Calculated properties

V$_{3}$PdAg in I4mm, No. 107 was studied in r2SCAN, where its elastic constant (C11) equals 178 GPa, its elastic constant (C12) equals 120 GPa, its elastic constant (C13) equals 120 GPa, its elastic constant (C33) equals 166 GPa, its elastic constant (C44) equals 77.9 GPa and its elastic constant (C66) equals 58.9 GPa.